DFT results

| compound | case | functional | remark | result |
|---|---|---|---|---|
| InGaZnO4 (amorphous) | O atom (bonded to 1 In, 1 Ga and 2 Zn; to 1 Ga and 2 Zn without the defect; 2.64 Å from the defect) at an O vacancy holding two H (charge 0; as two H on metals; the missing O was bonded to 3 In and 1 Zn; nearest metals Zn at 1.9 Å, In at 2.2 Å, In at 2.2 Å, In at 2.3 Å and Zn at 3.0 Å) | LAK on r2SCAN geometries | such values missed their lab check; a learned potential made the glass | ¹⁷O C_Q -1.49 MHz |
| amorphous In-Zn-O with In:Zn = 1:1 | O atom (bonded to 4 In; 3.31 Å from the defect) at interstitial H (charge -1; as a hydroxyl; nearest metals Zn at 2.7 Å, In at 2.7 Å, In at 2.8 Å, Zn at 2.8 Å and In at 3.0 Å) | LAK on r2SCAN geometries | such values missed their lab check; a learned potential made the glass; it may ionize in a larger cell; metals trap two of the electrons, and in HSE06 such forms are almost never as stable as charge +1; includes a lasting rearrangement of the glass | ¹⁷O C_Q 1.75 MHz |
| amorphous In-Ga-Zn oxide (In:Ga:Zn = 4:2:3) | O atom (neighbours In at 2.06 Å (which has 5 O), Zn at 2.07 Å (4 O), In at 2.13 Å (5 O), In at 2.30 Å (6 O); 2.76 Å from the defect) at interstitial H (charge -1; as H on metal; nearest metals Zn at 1.7 Å, Zn at 1.8 Å, In at 2.4 Å, In at 3.2 Å and Ga at 3.2 Å) | r²SCAN | such values missed their lab check; a learned potential made the glass; usually not the lowest form at this charge; includes a lasting rearrangement of the glass; the sign means little, as η is near 1 | ¹⁷O C_Q 2.10 MHz; electric-field-gradient (EFG) asymmetry η 0.89 |
| amorphous In-Ga-O with In:Ga = 1:1 | O atom (bonded to 1 In and 2 Ga; 3.18 Å from the defect) at an O vacancy holding one H (charge -1; as H on metal; the missing O was bonded to 1 In and 2 Ga; nearest metals In at 1.5 Å, Ga at 1.7 Å, Ga at 2.7 Å, Ga at 3.5 Å and In at 3.7 Å) | LAK on r2SCAN geometries | such values missed their lab check; a learned potential made the glass; metals trap two of the electrons, and in HSE06 such forms are almost never as stable as charge +1 | ¹⁷O C_Q 3.80 MHz |
| amorphous 3:1:2 indium-gallium-zinc oxide | O atom (bonded to 4 In at 2.10 to 2.34 Å), quenched structure 7, no defects | HSE06 on r2SCAN geometries | such values missed their lab check; a learned potential made the glass | ¹⁷O C_Q 1.73 MHz |
| amorphous 2:2:1 indium-gallium-zinc oxide | O atom (bonded to 2 In and 1 Ga; 2.75 Å from the defect) at interstitial H (charge -1; as H on metal; nearest metals In at 1.9 Å, In at 1.9 Å, Zn at 3.0 Å, Ga at 3.3 Å and In at 3.4 Å) | HSE06 on r2SCAN geometries | such values missed their lab check; a learned potential made the glass; usually not the lowest form at this charge | ¹⁷O C_Q 4.95 MHz |
| amorphous 1:3:6 indium-gallium-zinc oxide | O atom (bonded to 2 Ga and 2 Zn; 1.78 Å from the defect) at an O vacancy holding one H (charge -1; as H on metal; the missing O was bonded to 2 Ga and 2 Zn; nearest metals Ga at 1.3 Å, Zn at 1.8 Å, Zn at 2.0 Å, Zn at 3.1 Å and Ga at 3.6 Å) | HSE06 on r2SCAN geometries | such values missed their lab check; a learned potential made the glass; metals trap two of the electrons, and in HSE06 such forms are almost never as stable as charge +1; includes a lasting rearrangement of the glass | ¹⁷O C_Q 2.78 MHz |
| amorphous In-Ga-Zn oxide (In:Ga:Zn = 5:1:3) | O atom (bonded to 2 In, 1 Ga and 1 Zn; 2.79 Å from the defect) at an O vacancy (charge +2; the missing O was bonded to 2 In and 1 Zn; nearest metals Zn at 2.0 Å, In at 2.4 Å, In at 2.5 Å, In at 3.4 Å and In at 3.5 Å) | HSE06 on r2SCAN geometries | such values missed their lab check; a learned potential made the glass | ¹⁷O C_Q 3.93 MHz |
| amorphous 1:1:4 indium-gallium-zinc oxide | O atom (bonded to 1 In, 1 Ga and 2 Zn; 2.88 Å from the defect) at an O vacancy holding two H (charge +2; as one H on metal and a hydroxyl; the missing O was bonded to 1 Ga and 2 Zn; nearest metals Ga at 1.8 Å, Zn at 1.9 Å, Zn at 2.9 Å, Ga at 3.3 Å and Zn at 3.4 Å) | r²SCAN | such values missed their lab check; a learned potential made the glass | ¹⁷O C_Q 2.00 MHz; electric-field-gradient (EFG) asymmetry η 0.65 |
| amorphous 4:1:1 indium-gallium-zinc oxide | O atom (bonded to 3 In; 2.68 Å from the defect) at an O vacancy (charge +2; the missing O was bonded to 4 In; nearest metals In at 2.2 Å, In at 2.2 Å, In at 2.7 Å, In at 3.4 Å and In at 3.7 Å) | HSE06 on r2SCAN geometries | such values missed their lab check; a learned potential made the glass; includes a lasting rearrangement of the glass | ¹⁷O C_Q 5.09 MHz |
| In2O3 (amorphous) | O atom (bonded to 3 In at 2.09 to 2.13 Å), quenched structure 2, no defects | r²SCAN | such values missed their lab check; a learned potential made the glass | ¹⁷O C_Q 4.63 MHz; electric-field-gradient (EFG) asymmetry η 0.45 |
| amorphous In-Zn-O with In:Zn = 1:3 | O atom (bonded to 3 In and 1 Zn; 2.27 Å from the defect) at interstitial H (charge +1; as a hydroxyl; nearest metals Zn at 2.4 Å, Zn at 2.4 Å, Zn at 2.4 Å, In at 2.5 Å and In at 2.7 Å) | HSE06 on r2SCAN geometries | such values missed their lab check; a learned potential made the glass | ¹⁷O C_Q 2.05 MHz |
| amorphous 2:1:1 indium-gallium-zinc oxide | O atom (bonded to 1 In and 3 Zn at 1.91 to 2.19 Å), quenched structure 7, no defects | LAK on r2SCAN geometries | such values missed their lab check; a learned potential made the glass | ¹⁷O C_Q 3.15 MHz |
| amorphous 1:2:1 indium-gallium-zinc oxide | O atom (of a hydroxyl; neighbours Ga at 1.90 Å (which has 4 O), Ga at 1.97 Å (5 O); H at 0.971 Å; 0.97 Å from the defect) at interstitial H (charge +1; as a hydroxyl; nearest metals Ga at 2.4 Å, Ga at 2.4 Å, Zn at 2.4 Å, Ga at 2.7 Å and Zn at 2.8 Å) | HSE06 on r2SCAN geometries | such values missed their lab check; a learned potential made the glass; the sign means little, as η is near 1 | ¹⁷O C_Q -6.40 MHz; electric-field-gradient (EFG) asymmetry η 0.95 |
| amorphous 1:4:1 indium-gallium-zinc oxide | O atom (bonded to 3 Ga and 1 Zn at 1.86 to 2.24 Å), quenched structure 2, no defects | LAK on r2SCAN geometries | such values missed their lab check; a learned potential made the glass | ¹⁷O C_Q 1.25 MHz |
| amorphous In-Zn oxide (In:Zn = 5:1) | O atom (bonded to 4 In at 2.14 to 2.28 Å), defect-free, quenched sample 2 | r²SCAN | such values missed their lab check; a learned potential made the glass | ¹⁷O C_Q -2.82 MHz; electric-field-gradient (EFG) asymmetry η 0.41 |